Calculated properties

Within DFT (LDA), a neutral Y monovacancy (VY) (site 4 of 4) in Y₈C₄Bi (space group #12) (periodic cell with 26 atoms) is found to have a DOS near EF (about ±0.4 eV) of 0.664 states/eV per atom.
In substituting for Pd (InPd) (4-fold site) in La₂Pd₃IrSn₄ (space group #21) (1 in every 9 substituted) was studied in DFT-r2SCAN, where its a-axis lattice constant equals 6.440 Å, its b lattice parameter equals 6.480 Å, its unit-cell edge length c equals 10.92 Å, its mean distance between the dopant and its 4 nearest neighbours equals 2.818 Å and its relative change in volume per atom equals 1.123 %.